Simulation summary

When a free-standing Hf0.5Zr0.5O2 slab (parent phase: polar orthorhombic Pca21, orientation: (101), cation layers: 8) (c as the polar axis, Hf layers alternating with Zr layers, 37 Å² surface cell with 2 H⁺ bound to the negative side and 2 OH⁻ to the positive side) is calculated with r2SCAN+rVV10 (remark: not checked against measurements; it may have no barrier to the lower form; only metastable), the CN_eff (cation layer 7 from the polarization's positive face) is 6.1 and the CN_eff (cation layer 8 from the polarization's positive face) is 4.8.